crystal, symmetry, system, functional, remark, net spin magnetic moment per cell [Bohr magnetons], maximum local spin moment [Bohr magnetons]
SrAl4O7, C2/c, "Rb substituting for Sr, 1 in 4", r2SCAN meta-GGA, -, 1, 0.444
γ-magnesium orthosilicate, -, "substitutional Co on the Si site, 1 out of 8", DFT (PBEsol), -, 5, 2.975
Nb4V3C2N5, Imm2, "Ta substituting for Nb (site 3 of 4), 12.5% Ta", HSE06 hybrid DFT, -, 8.139, 1.631
BiSb5Se3Te6, P3m1, "neutral Bi-on-Se antisite (next to 6 Sb), 45-atom cell", HSE06+D3(BJ), doubtful, 0.500, 0.080
SnSi5C6, P-4m2, "neutral C vacancy (site 2 of 3), 48-atom cell", r2SCAN meta-GGA, doubtful, 0.275, 0.021
strontium metasilicate (SrSiO3), Pm-3m, "substitutional Cd on the Si site, 1 out of 8", PBEsol+D3(BJ), -, 1.999, 0.385
RbGaP, C2/m, "neutral Ga monovacancy, 36-atom supercell", HLE17, doubtful, 0.496, 0.113
In4Al2PAs5, P3m1, "neutral Al on the As site (site 5 of 5), 36-atom supercell", WC, doubtful, 0.248, 0.049
Rb2Sb2SSe3, P1, "substitutional Bi on the Se site (site 2 of 3), 1 out of 12", r2SCAN0, -, 1, 0.398
ordered Mg0.5Cd0.5Te, Pmc21, "substitutional Bi on the Mg site, 1 out of 8", DFT (PBEsol), "doubtful: the moment doesn't fit the electron count, so bands are partly filled on this k-mesh", 0.750, 0.279
K2B2S7, P-1, "substitutional Ba on the K site, 1 out of 8", DFT (PBEsol), -, 1, 0.217
ordered MoS1.25Te0.75, Pm, "neutral Mo on the Te site (site 1 of 3), 24-atom supercell", N12, -, 1.995, 1.410